DFT results

Q: What does PBEsol on r2SCAN geometries give for an extra Co atom in amorphous Ge2As3Se5 (mean over cells' lowest sites) (remark: not checked against measurements; a learned potential made the glass; the guest binds to a flaw of the glass in some cells; charge or spin leaves the guest in some cells; inside a band)?
A: The (2+/3+) CTL above the VBM is -0.38 eV.